Calculated properties

According to r2SCAN+rVV10, the reaction Si-Si + H2O → Si-OH + H-Si of one molecule with one Si-Si bond in a-SiC:H with 42 at.% H (modeled as Si40C44H60) (at one 2.4 Å bond picked for a low transition state, with the attacked Si bonded to 3 C and 1 Si, and the leaving Si to 3 C and 1 Si at angles of 96°, 101° and 118° to the bond, before the molecule comes) (remark: the glass is a bond-switching model) has a q_Bader(attacked Si) of 2.12 e and a partial charge (Bader) on the leaving Si of 2.00 e. According to r2SCAN+rVV10, the reaction Si-N + H2 → Si-H + H-N of one molecule with one Si-N bond in Si52N56H16 supercell representing Si-rich amorphous SiN:H with 13 at% H (at one 1.79 Å bond picked as typical, with the attacked Si bonded to 1 H, 2 N and 1 Si, and the leaving N to 3 Si at angles of 108° and 115° to the bond, with the molecule beside it, before it reacts) (remark: the glass is a bond-switching model) has a q_Bader(attacked Si) of 2.05 e, a partial charge (Bader) on the leaving N of -2.29 e, a Bader charge on the attacking H atom of the molecule of 0.00 e and an AIM charge on the hydrogen atom being transferred of -0.04 e. At the r2SCAN+rVV10 level, the reaction Si-N + HBr → Si-Br + H-N of one molecule with one Si-N bond in hydrogenated amorphous SiCN with 39 atomic percent hydrogen (simulated as Si36N22C28H54) (at one 1.76 Å bond picked for a low transition state, with the attacked Si bonded to 1 H, 1 N and 2 C, and the leaving N to 3 Si at angles of 112° and 128° to the bond, with the molecule beside it, before it reacts) (remark: the glass is a bond-switching model; the molecule is no longer intact at the start) shows a q_Bader(attacked Si) of 2.78 e, a partial charge (Bader) on the leaving N of -2.09 e, a net atomic charge of the molecule's Br from Bader analysis of -0.72 e and an AIM charge on the hydrogen atom being transferred of 0.48 e. According to r2SCAN+rVV10, the reaction Si-O + HF → Si-F + H-O of one molecule with one Si-O bond in amorphous SiO2 with one OH group to six Si (modelled as Si36O75H6) (at one 1.61 Å bond picked for a low transition state, with the attacked Si bonded to 4 O, and the leaving O to 2 Si at an angle of 130° to the bond, at the transition state) (remark: the glass is a bond-switching model; the attacked bond doesn't fully break) has a q_Bader(attacked Si) of 3.26 e, a partial charge (Bader) on the leaving O of -1.57 e, a net atomic charge of the molecule's F from Bader analysis of -0.80 e and an AIM charge on the hydrogen atom being transferred of 0.69 e. At the r2SCAN+rVV10 level, the reaction Si-O + HCl → Si-Cl + H-O of one molecule with one Si-O bond in carbon-doped oxide (SiCOH) with two CH3 for every three Si (amorphous Si27C18O45H54 model) (at one 1.62 Å bond picked as typical, with the attacked Si bonded to 4 O, and the leaving O to 2 Si at an angle of 139° to the bond, with the molecule beside it, before it reacts) (remark: the glass is a bond-switching model) shows a q_Bader(attacked Si) of 3.26 e, a partial charge (Bader) on the leaving O of -1.65 e, a net atomic charge of the molecule's Cl from Bader analysis of -0.39 e and an AIM charge on the hydrogen atom being transferred of 0.37 e. At the r2SCAN+rVV10 level, the reaction Si-H + NH3 → Si-NH2 + H2 of one molecule with one Si-H bond in hydrogenated amorphous SiCN with 21 atomic percent hydrogen (simulated as Si46N32C26H28) (at one 1.47 Å bond picked as typical, with the attacked Si bonded to 1 H, 2 N and 1 C, and the leaving H to 1 Si, at the transition state) (remark: the glass is a bond-switching model; other bonds change too; the highest of 2 saddles) shows a q_Bader(attacked Si) of 2.87 e, a partial charge (Bader) on the leaving H of -0.68 e, a net atomic charge of the molecule's N from Bader analysis of -1.52 e and an AIM charge on the hydrogen atom being transferred of 0.47 e. At the r2SCAN+rVV10 level, the reaction Si-O + NH3 → Si-NH2 + H-O of one molecule with one Si-O bond in silicon oxycarbide (amorphous, 9 at% C, 0 at% H, model formula Si42C10O64) (at one 1.61 Å bond picked as typical, with the attacked Si bonded to 4 O, and the leaving O to 2 Si at an angle of 129° to the bond, with the molecule beside it, before it reacts) (remark: the glass is a bond-switching model) shows a q_Bader(attacked Si) of 3.27 e, a partial charge (Bader) on the leaving O of -1.63 e, a net atomic charge of the molecule's N from Bader analysis of -1.19 e and an AIM charge on the hydrogen atom being transferred of 0.40 e. At the r2SCAN+rVV10 level, the reaction Si-O + HCl → Si-Cl + H-O of one molecule with one Si-O bond in FSG (SiOF) with 7 at.% F (modeled as Si36F8O68) (at one 1.62 Å bond picked as typical, with the attacked Si bonded to 4 O, and the leaving O to 2 Si at an angle of 142° to the bond, before the molecule comes) (remark: the glass is a bond-switching model) shows a q_Bader(attacked Si) of 3.28 e and a partial charge (Bader) on the leaving O of -1.63 e. At the r2SCAN+rVV10 level, the reaction Si-O + HF → Si-F + H-O of one molecule with one Si-O bond in amorphous-phase Si4O5N2 (at one 1.62 Å bond picked as typical, with the attacked Si bonded to 4 O, and the leaving O to 2 Si at an angle of 131° to the bond, before the molecule comes) (remark: a learned potential made the glass) shows a q_Bader(attacked Si) of 3.27 e and a partial charge (Bader) on the leaving O of -1.63 e. According to r2SCAN+rVV10, the reaction Si-H + H2 → Si-H + H2 of one molecule with one Si-H bond in Si44N62H26 supercell representing amorphous SiN:H with 20 at% H (at one 1.47 Å bond picked for a low product, with the attacked Si bonded to 1 H and 3 N, and the leaving H to 1 Si, before the molecule comes) (remark: the glass is a bond-switching model) has a q_Bader(attacked Si) of 2.96 e and a partial charge (Bader) on the leaving H of -0.66 e. At the r2SCAN+rVV10 level, the reaction Si-O + HF → Si-F + H-O of one molecule with one Si-O bond in hybrid organosilica glass (SiCOH) with CH2 substituted for one in four bridging oxygens (simulation cell Si32C16O48H32) (at one 1.62 Å bond picked as typical, with the attacked Si bonded to 4 O, and the leaving O to 2 Si at an angle of 144° to the bond, before the molecule comes) (remark: the glass is a bond-switching model) shows a q_Bader(attacked Si) of 3.27 e and a partial charge (Bader) on the leaving O of -1.64 e. At the r2SCAN+rVV10 level, the reaction Si-O + HF → Si-F + H-O of one molecule with one Si-O bond in amorphous-phase SiO2 (at one 1.62 Å bond picked for a low transition state, with the attacked Si bonded to 4 O, and the leaving O to 2 Si at an angle of 128° to the bond, before the molecule comes) (remark: a learned potential made the glass) shows a q_Bader(attacked Si) of 3.26 e and a partial charge (Bader) on the leaving O of -1.62 e.